{"compound": "gaseous NiO", "system": "name: nickel monoxide", "method": "r2SCAN-D4//ωB97X-D3(BJ)", "remark": "a ground state's spin is unsure", "adiabatic EA [eV]": 1.48}